DFT results

PBEsol gives tetragonal Zr2BiKO6 [P4/mmm, #123] a volume per atom of 14 Å^3/atom.
PBEsol gives tetragonal SnTiPb2O6 [P4/mmm, #123] (P4/mmm ordered phase, 33% dissimilar pairs) a mass per unit volume of 8.798 g/cc and an avg. NN distance r_NN of 2.132 Å.
r²SCAN predicts that tetragonal BiCo2LiO4 [P4/nmm, #129] has a net spin moment of 0.0 μB per atom.
r²SCAN predicts that Heusler AlRu2Nb has a D(E) averaged from about 0.2 eV below to about 0.2 eV above E_F of 0.043 states/eV per atom.